Computed values

zinc-blende mercury(II) telluride, -1.2% biaxial strain in the (001) plane
functional: DFT (PBEsol)
energy relative to the unstrained cell: 1.176 meV/atom
mean in-plane stress, positive in tension: -0.465 GPa

In3Al3NP5 (P3m1)
functional: HSE06 hybrid DFT
formation energy: -0.38 eV/atom